First-principles data

r2SCAN+rVV10 run on U2PbO4F4 in No. 12 finished: magnetization M = 0.0 μB per atom
r2SCAN+U run on Cr2Ag3F12 in No. 12 finished: formation energy from the elements = -2.1 eV per atom
r2SCAN+U run on V2Cs3Cl9 in No. 194 (remark: the magnetic order is undecided) finished: largest local moment = 1.71 Bohr magnetons, net magnetization = 0.00 T, lowest energy among non-FM spin configurations, referenced to FM = -1 meV per magnetic atom
DFT (PBE) run on CrNdB2S in No. 156 finished: formation energy from the elements = -0.5 eV per atom